formula  symmetry  case  functional  theoretical minimum direct energy gap [eV]
La$_2$Y$_3$LuO$_9$  P3m1, #156  -  PBEsol  3.835
scheelite-type KTcO4  I41/a  +0.8% biaxial strain in the (001) plane  HSE06  4.795